{"compound": "Cu₅TeS₄", "space_group": "#164", "method": "r2SCAN+rVV10", "formation energy [eV per atom]": -0.24}
{"compound": "Sc₂(SeO₃)₃ (scandium selenite)", "space_group": "#160", "measured": "Sc2(SeO3)3 (amorphous): formation enthalpy -660.91 kcal/mol (298 K, solution calorimetry)", "method": "r2SCAN+rVV10", "formation energy [eV per atom]": -1.85}
{"compound": "Re (rhenium)", "space_group": "#167", "method": "r2SCAN", "formation energy [eV per atom]": 0.19}
{"compound": "beryllium aluminum tin nitride (BeAl₂Sn₂N₄)", "space_group": "#166", "method": "r2SCAN+rVV10", "formation energy [eV per atom]": -0.71}
{"compound": "Mn₂O₃ (manganese(III) oxide)", "space_group": "#205", "measured": "Mn2O3 (phase not stated): formation enthalpy -971 kJ/mol (298 K)", "method": "r2SCAN+U", "formation energy [eV per atom]": -2.01}
{"compound": "copper scandium oxide (CuScO)", "space_group": "#143", "method": "r2SCAN", "formation energy [eV per atom]": -2.13}
{"compound": "barium silver zinc oxide (BaAgZnO₃)", "space_group": "#14", "method": "r2SCAN", "formation energy [eV per atom]": -1.51}
{"compound": "calcium tungsten indium arsenide (Ca₃WInAs₅)", "space_group": "#8", "system": "without spin polarization", "method": "r2SCAN", "formation energy [eV per atom]": -0.72}